Calculated properties

At the r2SCAN+U level, CoMnP2O7 in No. 1 shows a vibrational Helmholtz energy A_vib at 50 K of 89 meV atom⁻¹, a vibrational Helmholtz energy A_vib at 100 K of 88 meV atom⁻¹, a vibrational Helmholtz energy A_vib at 200 K of 80 meV atom⁻¹, a vibrational Helmholtz energy A_vib at 298 K of 65 meV atom⁻¹, a vibrational Helmholtz energy A_vib at 600 K of -11 meV atom⁻¹ and a vibrational Helmholtz energy A_vib at 1000 K of -163 meV atom⁻¹.
According to r²SCAN, Cu3PSe2S2 in Pmn21 (at 300 K) has a 50% thermal conductivity accumulation frequency of 35 cm⁻¹ and a 90% thermal conductivity accumulation frequency of 59 cm⁻¹.
At the r2SCAN+rVV10 and r2SCAN level, BaSrMgSbP in No. 36 shows an elastic stiffness C44 of 16.6 GPa, an elastic stiffness C55 of 33.5 GPa and an elastic stiffness C66 of 34.6 GPa.
According to HSE, MnCrVO4 in Imma has an optical dielectric constant of 4.51, a refractive index of 2.12, a birefringence magnitude of 0.063, a sub-gap reflectivity R of 0.129 and a high-frequency polarizability α_∞ of 9.86 Å³ per formula unit.
According to r²SCAN, ordered Cd0.5Zn0.5O in No. 156 has a highest longitudinal-optic (LO) polar mode frequency of 571 cm⁻¹.
At the r2SCAN+SOC level, electrons in the conduction band of strontium nitride bromide (Sr2NBr) in No. 166 shows a thermopower at 600 K for a doping level of 1e+18 cm⁻³ of -621 μV K⁻¹, a thermopower at 600 K for a doping level of 1e+19 cm⁻³ of -423 μV K⁻¹, a thermopower at 600 K for a doping level of 1e+20 cm⁻³ of -232 μV K⁻¹ and a thermopower at 600 K for a doping level of 1e+21 cm⁻³ of -83 μV K⁻¹.
At the r2SCAN+U level, FeIn2PuO8 in No. 65 (for T = 300 K) shows a median phonon group velocity (heat-carrying modes, minimum-κ direction) of 1.8 km s⁻¹ and a median lifetime of heat-carrying phonons along the direction of lowest thermal conductivity of 5.8 ps.
At the r²SCAN level, Ca2RuH6 in No. 225 shows a strongest infrared line wavenumber of 1593 cm⁻¹, an integrated molar absorption coefficient of the strongest IR band of 4115 km/mol, a sum of IR intensities of 5319 km/mol and a highest longitudinal-optic (LO) polar mode frequency of 1647 cm⁻¹.
According to r2SCAN+SOC, positive charge carriers (holes) in Ge2AsS2 in No. 12 (remark: The undoped crystal's own electrons and holes change the coefficient by 10 μV/K or more up to 10²¹ per cm³ at 300 K, up to 10²¹ at 600 K and up to 10²¹ at 900 K, and the second set's often at heavier doping and lower temperature too. Those values hang on the overlap, and on giving electrons and holes the same relaxation time. r2SCAN can close a real gap. HSE06 gives these bands no gap) has a thermopower at 600 K for a doping level of 1e+18 cm⁻³ of 11 μV K⁻¹, a thermopower at 600 K for a doping level of 1e+19 cm⁻³ of 11 μV K⁻¹, a thermopower at 600 K for a doping level of 1e+20 cm⁻³ of 10 μV K⁻¹ and a thermopower at 600 K for a doping level of 1e+21 cm⁻³ of 4 μV K⁻¹.
According to r²SCAN, manganese tetraphosphide (MnP4) in No. 9 has an optical dielectric constant of 16.9, an ε_0 − ε_∞ of 4.97, a refractive index of 4.11, a birefringence magnitude of 0.156, a sub-gap reflectivity R of 0.370 and a high-frequency polarizability α_∞ of 14.6 Å³ per formula unit.
At the r²SCAN level, CrB-type YGe in Cmcm (at 300 K) (remark: metallic, and in good metals electrons carry most of the heat; the lattice part leaves out scattering by electrons, so may be too high) shows an electronic thermal conductivity LσT at 300 K (Wiedemann–Franz) of 26 W/m-K, a phononic part of the thermal conductivity for heat flow along the crystallographic a axis of 19 W/m-K, a LTC along the b-axis of 9.0 W/m-K and a c-axis lattice thermal conductivity of 18 W/m-K.
At the r2SCAN+rVV10 level, AgGaGeSe4 in No. 82 shows an energy above the ground-state hull of 8 meV atom⁻¹, an E_coh of 3.44 eV atom⁻¹ and a D_calc of 5.29 g/cm³. Experimentally, AgGaGeSe4 (tetragonal, I-42d) has a density of 5.389 g/cm³ (calculated from X-ray cell).